{"compound": "amorphous InGaZnO_x (In/Ga/Zn molar ratio 1/3/2)", "system": "O atom (bonded to 1 Ga and 2 Zn; to 1 In, 1 Ga and 2 Zn without the defect; 2.88 Å from the defect) at an O vacancy (charge 0; the missing O was bonded to 1 In, 1 Ga and 2 Zn; nearest metals In at 1.5 Å, Zn at 1.8 Å, Ga at 2.0 Å, Zn at 2.5 Å and Ga at 3.6 Å)", "method": "HSE06 on r²SCAN geometries", "remark": "such values missed their lab check; a learned potential made the glass; the sign means little, as η is near 1", "¹⁷O QCC (C_Q) [MHz]": -3.01}
{"compound": "amorphous Ga-Zn oxide (Ga:Zn = 2:1)", "system": "O atom (bonded to 2 Ga and 1 Zn at 1.84 to 2.04 Å), defect-free, quenched sample 5", "method": "r²SCAN", "remark": "such values missed their lab check; a learned potential made the glass", "¹⁷O QCC (C_Q) [MHz]": 4.92, "quadrupolar asymmetry parameter ηQ": 0.51}
{"compound": "a-In-Ga-O (cation ratio In:Ga = 1:2)", "system": "O atom (of a hydroxyl; neighbours Ga at 1.90 Å (which has 4 O), Ga at 1.94 Å (4 O); H at 0.979 Å; 0.98 Å from the defect) at interstitial H (charge +1; as a hydroxyl; nearest metals Ga at 2.4 Å, Ga at 2.4 Å, Ga at 3.0 Å, Ga at 3.1 Å and In at 3.4 Å)", "method": "LAK on r²SCAN geometries", "remark": "such values missed their lab check; a learned potential made the glass", "¹⁷O QCC (C_Q) [MHz]": 7.94, "quadrupolar asymmetry parameter ηQ": 0.58}
{"compound": "amorphous In-Zn oxide (In:Zn = 1:3)", "system": "O atom (bonded to 1 In and 3 Zn; 3.32 Å from the defect) at interstitial H (charge +1; as a hydroxyl; nearest metals Zn at 2.4 Å, Zn at 2.5 Å, Zn at 2.7 Å, In at 2.8 Å and Zn at 3.0 Å)", "method": "r²SCAN", "remark": "such values missed their lab check; a learned potential made the glass", "¹⁷O QCC (C_Q) [MHz]": 2.06, "quadrupolar asymmetry parameter ηQ": 0.52}
{"compound": "amorphous In-Ga-Zn oxide (In:Ga:Zn = 3:2:1)", "system": "O atom (bonded to 2 In and 1 Ga at 1.80 to 2.18 Å), defect-free, quenched sample 8", "method": "HSE06 on r²SCAN geometries", "remark": "such values missed their lab check; a learned potential made the glass", "¹⁷O QCC (C_Q) [MHz]": 5.51}
{"compound": "amorphous In-Ga-Zn oxide (In:Ga:Zn = 4:2:3)", "system": "O atom (bonded to 2 In and 2 Zn; 3.34 Å from the defect) at an O vacancy with one H 2.2 Å away (charge -1; as H on metal; the missing O was bonded to 2 In and 2 Ga; the metals nearest to the vacant site are In at 1.5 Å, Zn at 1.7 Å, In at 2.3 Å, Ga at 2.8 Å and Ga at 3.7 Å)", "method": "r²SCAN", "remark": "such values missed their lab check; a learned potential made the glass; metals trap two of the electrons, and in HSE06 such forms are almost never as stable as charge +1", "¹⁷O QCC (C_Q) [MHz]": -1.66, "quadrupolar asymmetry parameter ηQ": 0.76}
{"compound": "amorphous InGaZnO_x (In/Ga/Zn molar ratio 2/3/1)", "system": "O atom (bonded to 1 In, 1 Ga and 2 Zn; 3.47 Å from the defect) at an O vacancy (charge +2; the missing O was bonded to 1 In, 2 Ga and 1 Zn; nearest metals Zn at 2.2 Å, Ga at 2.3 Å, Ga at 2.3 Å, In at 2.5 Å and Ga at 3.3 Å)", "method": "r²SCAN", "remark": "such values missed their lab check; a learned potential made the glass; includes a lasting rearrangement of the glass", "¹⁷O QCC (C_Q) [MHz]": -1.84, "quadrupolar asymmetry parameter ηQ": 0.29}
{"compound": "a-In-Zn-O (cation ratio In:Zn = 1:5)", "system": "O atom (bonded to 2 In and 2 Zn at 1.95 to 2.25 Å), defect-free quenched configuration #6", "method": "HSE06 on r²SCAN geometries", "remark": "such values missed their lab check; a learned potential made the glass; the sign means little, as η is near 1", "¹⁷O QCC (C_Q) [MHz]": -2.30}
{"compound": "a-Ga-Zn-O (cation ratio Ga:Zn = 1:2)", "system": "O atom (bonded to 2 Ga and 1 Zn at 1.84 to 1.93 Å), defect-free quenched configuration #6", "method": "HSE06 on r²SCAN geometries", "remark": "such values missed their lab check; a learned potential made the glass", "¹⁷O QCC (C_Q) [MHz]": 5.97}
{"compound": "a-Ga-Zn-O (cation ratio Ga:Zn = 1:1)", "system": "O atom (bonded to 1 Ga and 2 Zn; 2.65 Å from the defect) at interstitial H (charge +1; as a hydroxyl; nearest metals Ga at 2.4 Å, Ga at 2.4 Å, Zn at 2.5 Å, Zn at 2.6 Å and Zn at 2.9 Å)", "method": "HSE06 on r²SCAN geometries", "remark": "such values missed their lab check; a learned potential made the glass", "¹⁷O QCC (C_Q) [MHz]": 6.27}
{"compound": "a-Ga-Zn-O (cation ratio Ga:Zn = 5:1)", "system": "O atom (bonded to 3 Ga; 2.78 Å from the defect) at an O vacancy (charge +2; the missing O was bonded to 3 Ga; nearest metals Ga at 2.2 Å, Ga at 2.5 Å, Ga at 2.6 Å, Ga at 3.1 Å and Zn at 3.1 Å)", "method": "r²SCAN", "remark": "such values missed their lab check; a learned potential made the glass", "¹⁷O QCC (C_Q) [MHz]": 4.33, "quadrupolar asymmetry parameter ηQ": 0.51}
{"compound": "amorphous In-Ga-Zn oxide (In:Ga:Zn = 4:1:1)", "system": "O atom (bonded to 3 In and 1 Zn; 3.64 Å from the defect) at an O vacancy (charge +2; the missing O was bonded to 4 In; nearest metals In at 2.2 Å, In at 2.5 Å, In at 2.5 Å, In at 2.6 Å and In at 3.1 Å)", "method": "HSE06 on r²SCAN geometries", "remark": "such values missed their lab check; a learned potential made the glass", "¹⁷O QCC (C_Q) [MHz]": -2.73}
{"compound": "a-In-Zn-O (cation ratio In:Zn = 1:2)", "system": "O atom (bonded to 1 In and 3 Zn; 3.05 Å from the defect) at two interstitial H from a split H2 (charge 0; as one H on metal and a hydroxyl; the metals nearest to either H are Zn at 1.6 Å, Zn at 2.4 Å, Zn at 2.4 Å, Zn at 2.5 Å and In at 2.6 Å)", "method": "HSE06 on r²SCAN geometries", "remark": "such values missed their lab check; a learned potential made the glass", "¹⁷O QCC (C_Q) [MHz]": 2.67}
{"compound": "amorphous InGaZnO_x (In/Ga/Zn molar ratio 2/1/2)", "system": "O atom (bonded to 3 In and 1 Zn; 2.53 Å from the defect) at an O vacancy with one H 2.1 Å away (charge -1; as H on metal; the missing O was bonded to 3 In and 1 Zn; the metals nearest to the vacant site are Zn at 1.7 Å, In at 1.7 Å, In at 2.1 Å, In at 2.6 Å and Zn at 3.6 Å)", "method": "r²SCAN", "remark": "such values missed their lab check; a learned potential made the glass; it may ionize in a larger cell; metals trap two of the electrons, and in HSE06 such forms are almost never as stable as charge +1", "¹⁷O QCC (C_Q) [MHz]": -2.01, "quadrupolar asymmetry parameter ηQ": 0.87}
{"compound": "amorphous InGaZnO_x (In/Ga/Zn molar ratio 1/4/1)", "system": "O atom (bonded to 2 Ga and 2 Zn; to 1 Ga and 2 Zn without the defect; 3.75 Å from the defect) at an O vacancy holding one H (charge +1; as H on metal; the missing O was bonded to 1 In, 1 Ga and 1 Zn; nearest metals Ga at 2.1 Å, Zn at 2.1 Å, In at 2.7 Å, Ga at 2.7 Å and Zn at 3.1 Å)", "method": "r²SCAN", "remark": "such values missed their lab check; a learned potential made the glass; the sign means little, as η is near 1", "¹⁷O QCC (C_Q) [MHz]": -2.92, "quadrupolar asymmetry parameter ηQ": 0.91}
{"compound": "amorphous Ga2O3", "system": "O atom (bonded to 3 Ga; 3.34 Å from the defect) at interstitial H (charge -1; as a hydroxyl; nearest metals Ga at 2.3 Å, Ga at 2.3 Å, Ga at 2.4 Å, Ga at 2.5 Å and Ga at 2.9 Å)", "method": "HSE06 on r²SCAN geometries", "remark": "such values missed their lab check; a learned potential made the glass; metals trap two of the electrons; includes a lasting rearrangement of the glass", "¹⁷O QCC (C_Q) [MHz]": 4.39}